First-principles data

uncovered W(110) substrate, one impact of a neutral 5 eV F atom, incidence along the surface normal, lateral distance 0.87 Å to an W atom at the top and 0.84 Å to an W atom 2.1 Å below the top, slab temperature 0 K; r2SCAN molecular dynamics (remark: not checked against measurements; one trajectory, not a mean); outgoing kinetic energy of the scattered fluorine projectile: 1.90 eV; kinetic energy of reflected fluorine normalised to its impact energy (E/E0): 38.1 %; exit angle of the scattered F from the surface normal: 39 °; angular deflection of the scattered fluorine from its initial direction: 141 °